First-principles data

At the Boltzmann equation in r2SCAN level, Ag2BeSnSe4 (space group I-42m) shows a fractional contribution of intermode tunnelling to κph at T = 300 K from the phonon Boltzmann equation in r2SCAN of 12.75 %, a lattice thermal conductivity anisotropy ratio κ_max/κ_min at 300 K (BTE, r2SCAN) of 1.42, a lowest principal lattice thermal conductivity at 300 K from the phonon Boltzmann equation with r2SCAN force constants of 0.83 W/(m K), an average phonon broadening relative to mode frequency at 300 K from the BTE with the r2SCAN functional of 5.37 % and an isotropic average of the lattice thermal conductivity at 300 K at the r2SCAN level of 1.07 W/(m K).

According to r2SCAN, Zr2Ga (space group I4/mcm) has a line resistivity at 8 nm linewidth and 300 K (square cross-section, r2SCAN with any spin-orbit coupling correction) of 32.8 μΩ cm, a r2SCAN Drude scattering time τ of electrons at 300 K, including any SOC correction of 7.5 fs, a ρph(77 K) from Ziman's formula (r2SCAN, with any SOC correction) of 6.42 μΩ cm, a ħω_p (r2SCAN, incl. any SOC correction) of 4.10 eV, a relative increase in electron-phonon resistivity with temperature at 300 K in r²SCAN (spin-orbit correction included, if any) of 0.357 % per K and a ratio of the largest to the smallest principal resistivity of 1.90.

According to r2SCAN+U, RaPtS2 (space group Cmcm) has a volume of 28 Å3/atom.

According to r2SCAN+rVV10, ordered Sr0.5Ca0.5O2 (space group P4/mmm, No. 123) has a calculated density of 4.15 g cm⁻³, an energy above the convex hull of competing phases of 72 meV per atom and a cohesion energy of 4.70 eV per atom.

At the r2SCAN, with independent particles level, Pt2Ba (space group Fd-3m, No. 227) shows a film extinction coefficient at 365 nm of 2.09 and a Re(ñ) of the film at 365 nm of 2.59.

At the r2SCAN level, Al4Fe5Si (space group P4/mmm, No. 123) shows a calculated density of 5.73 g cm⁻³, an energy above the convex hull of competing phases of 29 meV per atom, a cohesion energy of 4.47 eV per atom and a DOS at EF of 0.39 per eV per atom.

According to r2SCAN, Zn3Ga2O6 (space group R3m) has a volume of 11 Å3/atom.

At the r2SCAN level, tetragonal TiCaO3 (space group I4/mcm, No. 140) shows a calculated density of 4.04 g cm⁻³, an energy above the convex hull of competing phases of 19 meV per atom and a cohesion energy of 6.48 eV per atom. Measurements on TiCaO3 (orthorhombic phase II, Pnma) find a density of 4.1 g/cm³ (298 K).